Simulation summary

We ran DFT (r2SCAN) on a Ga atom (bonded to 4 O; 3.61 Å from the defect) at an O vacancy (charge 0; the missing O was bonded to 3 In; nearest metals In at 1.9 Å, In at 2.0 Å, In at 2.1 Å, Zn at 2.9 Å and Ga at 3.4 Å) in amorphous InGaZnO4 (cooled at 3 K/ps) (remark: not checked against measurements; a learned potential made the glass; with the core hole its sign may differ) and found that its initial-state contribution to the Ga 1s binding energy shift from the average over Ga atoms in the defect-free film is -0.42 eV and its initial-state gallium 1s core-electron binding energy minus that of the same atom without the defect is 0.02 eV.
When a vacancy of Te beside a vacancy of Te across the layer in free-standing monolayer 2H-MoTe2 is calculated with r2SCAN+rVV10, the equilibrium charge state at midgap is 0.00 e.
When Ti at the Σ3 (111)[1-10] symmetric tilt grain boundary in fcc Cu (one solute atom per 0.66 nm²) is calculated with RPBE (remark: only its sign in r2SCAN was checked against measurements), the Rice-Wang change in work of separation per solute atom, solute at its most stable site on either fracture surface (negative if embrittling) is -0.04 eV.
We ran DFT (r2SCAN) on an In atom (bonded to 5 O; to 6 O without the defect; 2.66 Å from the defect) at an O vacancy (charge +2; the missing O was bonded to 3 In and 1 Ga; nearest metals In at 2.4 Å, In at 2.4 Å, In at 2.7 Å, Ga at 3.0 Å and Ga at 3.5 Å) in amorphous In-Ga oxide (In:Ga = 3:1) (remark: not checked against measurements; a learned potential made the glass; includes a lasting rearrangement of the glass; without the cell's charged background, about 0.2 eV higher per unit of positive charge; with the core hole its sign may differ) and found that its initial-state contribution to the In 1s binding energy shift from the average over In atoms in the defect-free film is 0.17 eV and its initial-state indium 1s core-electron binding energy minus that of the same atom without the defect is 0.12 eV.
We ran hybrid DFT (HSE06) on an As dangling bond, one As, one Ga and one In backbond, near the Al2O3/In0.5Ga0.5As(001) interface with As-terminated In0.5Ga0.5As (1.3 Å into the In0.5Ga0.5As from interface 1, the upper As-terminated (001) face of In0.5Ga0.5As against Al2O3, total charge 0, reaction: As• + H2O → As-OH + H) (remark: one path at one site in one model; the released atom ends up bonded, not free; an end point may not be fully relaxed; may include a change elsewhere in the stack; more than one step, with one saddle converged; the path dips below its start; not checked against measurements) and found that its activation barrier in the forward direction is 1.93 eV.
We ran scalar-relativistic r2SCAN on the hydrogen–chlorine neutral-atom pair in isolation (lowest-lying state found, unrestricted orbitals) and found that its net unpaired electron count at an internuclear distance of 0.25 Å is 0.00, its net unpaired electron count at an internuclear distance of 0.3 Å is 0.00, its net unpaired electron count at an internuclear distance of 0.35 Å is 0.00, its net unpaired electron count at an internuclear distance of 0.4 Å is 0.00, its net unpaired electron count at an internuclear distance of 0.45 Å is 0.00 and its net unpaired electron count at an internuclear distance of 0.5 Å is 0.00.
When the Si-N cleavage reaction in the SiN_x wet etch by aqueous HF (model cluster Si(NH2)(OH)2-NHSiH3) (3 extra explicit H2O, [etchant] = 1 M, associative pathway) is calculated with ωB97M-V/C-PCM//B3LYP-D4 (remark: this method missed its lab check; in ωB97M-V/SMD it lies below a neighboring minimum, so is no barrier from that side), the free energy of the hydrogen-transfer transition state TS2 with respect to the isolated reactants at 25 °C is 14.3 kJ/mol and the Gibbs free energy of TS3 (2 H transfers) relative to the separated reactants at 25 °C is 16.0 kJ/mol.
When gaseous TiCl3(NH3) (name: amminetrichlorotitanium) is calculated with CCSD(T)//ωB97X-D3(BJ) (remark: not checked against measurements; a large triples correction), the VIE is 7.64 eV and the first adiabatic ionization energy is 7.26 eV.
When a Ga atom (bonded to 4 O; 3.63 Å from the defect) at interstitial H (charge +1; as a hydroxyl; nearest metals Zn at 2.4 Å, In at 2.6 Å, In at 2.7 Å, Zn at 2.8 Å and Ga at 2.9 Å) in amorphous In-Ga-Zn-O (In:Ga:Zn = 2:2:1) is calculated with LAK on r2SCAN geometries (remark: such values missed their lab check; a learned potential made the glass), the NQCC C_Q for Ga-71 is -14.0 MHz.
We ran transition-state theory on r2SCAN+rVV10 on the reaction O-H* + Hf(OiPr)4 → O-Hf(OiPr)3* + iPrOH (Hf(OiPr)4 = tetraisopropoxohafnium) at a full inhibitor layer of acetic acid (bound by AcOH + OH* → C2H3O2* + H2O; 3.4 per nm²), less one molecule per cell, on a-SiO2 (4.1 OH/nm²) (at a gas pressure of 10 Pa, in a 1.45 nm² simulation cell) (remark: not checked against measurements; one patch of a glass that a learned potential made; the separated products may be too high; the slab has a lower form; with estimated vibrations) and found that its Ea for desorption of the gaseous product (Arrhenius, 250 °C) is 0.86 eV, its log10 of the pre-exponential factor for product desorption in s⁻¹ at 250 °C is 17.6 and its log10 of the rate coefficient for desorption of the gaseous product in s⁻¹ at 250 °C is 9.3.
When gaseous CoF2(OH) (name: difluoro(hydroxo)cobalt) is calculated with ωB97M-V//ωB97X-D3(BJ), the ΔE for anion relaxation from the neutral equilibrium structure is -0.48 eV.
When an interstitial zinc atom in wurtzite AlN (minimum-energy geometry along the jump path) is calculated with DFT-PBEsol (remark: a rival form or path lies close; not checked against measurements), the relaxation volume in charge state 0 is 17.4 Å^3.
We ran PBEsol on rescaled r2SCAN geometries on a freestanding 1.15-nm-diameter nanowire oriented along the [110] direction of AlNi [No. 221] (wire stoichiometry Al18Ni18, 36 atoms in the 1D unit cell, temperature 300 K, axial current flow) (remark: not checked against measurements; functionals differ widely on its moments; its moments gain little, and may vanish with more k-points) and found that its G_ball (ΔEF = -0.2 eV) is 10.1 G₀, its G_ball (ΔEF = -0.1 eV) is 12.4 G₀, its G_ball (ΔEF = +0.1 eV) is 9.70 G₀ and its G_ball (ΔEF = +0.2 eV) is 10.2 G₀.
We ran DFT-PBEsol on cleavage through a sheet of Y on Co sites in the (0001) plane of Co [P63/mmc] (4.78 Y per nm² or 1 per 4 primitive cells of the plane, neutral cell, cut between atomic planes 1.98 Å apart) and found that its maximum atomic moment m_max at a rigid cleavage opening of 2.2 Å is 1.83 μ_B and its maximum local magnetic moment at large rigid separation is 1.83 μ_B.
When H atom loss from gaseous GeH3(OH) to form GeH2(OH) is calculated with PBE0-D3(BJ)//ωB97X-D3(BJ) (remark: not checked against measurements), the energy required to break the bond at T = 0 K is 3.37 eV.
We ran r2SCAN on r2SCAN+rVV10 geometries on an O atom (in C5H7O2; bonded to C, and to Hf of the surface) of reacted acetylacetone (enol) (split into C5H7O2 (on Hf) and H (on N)) on HfO2(001) (monoclinic, aminated, 3.8 bridging NH2 + 3.8 bridging OH per nm²) (surface concentration Γ = 0.95 nm⁻²) (remark: the surface is metastable, as it has a lower form; other products may be lower) and found that its ground-state partial charge on O from Bader analysis is -1.23 e, its final-state Bader charge of O, including the core-hole charge is -0.75 e and its gain in QTAIM electron population of the adsorbate due to the core hole (exaggerates the charge transfer) is 0.18.
When the gas-phase reaction Pb(OtBu)2 → Pb(OH)(OtBu) + Me2C=CH2 is calculated with PBE0-D3(BJ) (remark: not checked against measurements), the HTS − H_reactants at 298 K, single step is 234.1 kJ/mol and the entropy of activation at 298 K and 1 bar (one step) is 8 J/(mol K).
When the reaction Si-C + HF → Si-F + H-C of one molecule with one Si-C bond in hydrogenated amorphous silicon carbon nitride (SiCN:H) with 39 at.% H (model composition Si36N22C28H54) (one site picked for a low TS, d(Si–C) = 1.87 Å, CN(attacked Si) = 4 C, CN(leaving C) = 1 H + 3 Si, angles to the bond at C = 85°, 104°, 123°) is calculated with transition-state theory on r2SCAN+rVV10 (remark: not checked against measurements; the glass is a bond-switching model; may be several orders of magnitude too high; no tunnelling or back reaction), the log10 of the rate constant in s⁻¹ from the pre-reaction complex at 25 °C is -4.4 and the log10 of the number of reactions per bond per second at 25 °C when equilibrated with the gas at 1 bar is -4.4.
When an ordered monolayer of the silanetriol C11H26O3Si (O-H* + R-Si(OH)3 → O-Si(OH)2R* + H2O, R = undecyl) on hydroxylated α-Al2O3(0001) surface with 15.3 bridging OH groups per nm² is calculated with BEEF-vdW on rev-vdW-DF2 geometries (remark: this kind of calculation missed its lab check; the silanes aren't cross-linked), the packing density with the lower energy per molecule (3.41 vs. 5.11) is 3.41 molecules/nm².
We ran ωB97M(2)//PBE0-D3(BJ) on the gas-phase reaction TiCl3(NHtBu) → TiCl3 + NHtBu (remark: not checked against measurements) and found that its bond dissociation energy at 298 K (as an enthalpy) is 336.4 kJ/mol.
When the etch step (*Si)3SiBr + H2O(g) → (*Si)2SiBr(OH) + *SiH (H2O breaking the Si-Si back bond) on Br-terminated Si(111) (one Br per surface Si atom) (1.15 nm² supercell) is calculated with rev-vdW-DF2//r2SCAN+rVV10 (remark: not checked against measurements), the E_ads of the reactant (negative if bound) is -0.08 eV and the energy of the product state with respect to the non-interacting reactants is 0.75 eV.
When the ruthenium (0001) surface with a quarter of its top-layer atoms replaced by silicon is calculated with DFT-PBEsol (remark: the added element's arrangement is assumed), the workfunction is 4.90 eV.
We ran one-shot HSE06 on r2SCAN+rVV10 orbitals and geometries on a free-standing HfO2 slab (parent phase: tetragonal P42/nmc, orientation: (101), cation layers: 6) (indices referred to a 3.6 × 3.6 × 5.2 Å cell, clean surfaces, 2 Y substituting for Hf and 1 O vacancy per 45 Å² surface cell, dopants in the second cation layer from the surface) (remark: the same calculation in r2SCAN+rVV10 missed its lab check; the doped film is only metastable; the doped film is only metastable with the dopants in the middle) and found that its energy of segregation from the film centre (negative if exothermic) is -0.501 eV per Y.
We ran ωB97M-V//ωB97X-D3(BJ) on the gas-phase dissociation MoCpMe⁺ → MoMe⁺ + Cp (remark: not checked against measurements) and found that its dissociation energy (T = 0 K) is 4.33 eV.
We ran B2GP-PLYP-D3(BJ)//ωB97X-D3(BJ) on the reaction MoH2F4(g) + e⁻ → MoH2F3⁻(g) + F(g) (remark: not checked against measurements) and found that its thermochemical threshold at 0 K is 1.50 eV.
When the reaction Ir(EtCp)(cod)* → Ir(cyclo[CCH2CH2CHCHCH2CH2CH])(EtCp)* + H* on Ir(111) precovered with 1.2 (EtCp) per nm² (1.61 nm² cell, cod: 1,5-cyclooctadiene) is calculated with rev-vdW-DF2 (remark: this method missed its lab check on clean surfaces' barriers; it binds differently on the clean surface), the transition-state energy relative to that on the clean surface, both referenced to the gas phase is 0.17 eV.
When an O atom (bonded to 1 Ga and 2 Zn; 2.81 Å from the defect) at an O vacancy (charge +2; the missing O was bonded to 2 Ga and 1 Zn; nearest metals Ga at 1.8 Å, Zn at 2.0 Å, Ga at 2.7 Å, Zn at 3.0 Å and Zn at 3.5 Å) in amorphous In-Ga-Zn-O (In:Ga:Zn = 1:3:6) is calculated with LAK on r2SCAN geometries (remark: such values missed their lab check; a learned potential made the glass; includes a lasting rearrangement of the glass; the sign means little, as η is near 1), the C_Q(¹⁷O) is 3.56 MHz.
We ran DFT (r2SCAN) on a freestanding 1.19-nm-thick (101)-oriented thin film of WSi2 [No. 139] (12-atomic-layer slab, both surfaces Si-terminated, unrelaxed spacing of 0.99 Å to the subsurface W layer, T = 300 K, transport along [010]) (remark: not checked against measurements) and found that its ballistic conductance per unit width at E − EF = -0.2 eV is 9.08 G₀/nm, its ballistic conductance per unit width at E − EF = -0.1 eV is 8.37 G₀/nm, its ballistic conductance per unit width at E − EF = +0.1 eV is 6.77 G₀/nm and its ballistic conductance per unit width at E − EF = +0.2 eV is 5.39 G₀/nm.
We ran B3LYP-D4/C-PCM on the first transition state in the aqueous cleavage of the Si-N bond of Si(OH)2-NH in the ring Si(OH)2NH(SiH2NH)3 (a cluster model of silicon nitride) by HF with H3O⁺ (3 further explicit waters, etchant at 1 mol/L, its parts already together, associative path; at this point: Si-F forms and H transfer) and found that its Si–N distance to the leaving group is 1.873 angstrom, its absolute value of the imaginary frequency is 164 cm^-1, its bond-forming Si–F distance is 2.392 angstrom and its bond angle between the attacking and departing groups is 172 degrees.
We ran r2SCAN+rVV10//rev-vdW-DF2 on MoI3 [No. 193] (remark: not checked against measurements; has imaginary modes; open d shells are described poorly without a U) and found that its enthalpy of formation at 298 K from solid Mo and I2 gas at 1 bar (harmonic approximation) is -0.663 eV atom⁻¹.
When an N atom (bonded to 3 Si at 1.72 to 1.80 Å; 3.0 Å from the defect's centre; 4.2 Å into the amorphous Si3N4 from the interface at the Ga face (0001) of GaN) at an N vacancy (charge -1; 5.1 Å into the amorphous Si3N4 from the interface at the Ga face (0001) of GaN) in a stack of Si3N4/GaN stack with interfaces on the polar GaN faces is calculated with hybrid DFT (HSE06) (remark: one small model of the interface; includes a wider rearrangement of the stack), the nitrogen partial atomic charge (IAO scheme, ground state) is -1.09 e.
When the reaction Mo(CO)6 → MoC6O6(NH2)* (in which the surface's Si-N bond parts, with what it took from the surface in brackets) at a full inhibitor layer of benzenethiol (bound by PhSH + NH2* → C6H5S* + NH3; 3.4 per nm²) on amorphous Si3N4 with surface densities of 4.3 NH2 and 4.3 NH per nm² (at a gas pressure of 10 Pa, in a 1.16 nm² simulation cell) is calculated with transition-state theory on HSE06-D3(BJ)//r2SCAN+rVV10 (remark: not checked against measurements; its edge-sharing tetrahedra may be unusually reactive; one patch of a glass that a learned potential made; the slab has a lower form; with estimated vibrations), the log10(net TOF / s⁻¹) at 150 °C, without competing reactions is -30.8, the log10(net TOF / s⁻¹) at 250 °C, without competing reactions is -25.0 and the log10(net TOF / s⁻¹) at 350 °C, without competing reactions is -21.0.